crystal  symmetry  functional  average volume per atom [A^3/atom]
CsCl-type RuSi  No. 221  MACE-MPA-0 (machine-learned potential)  12.6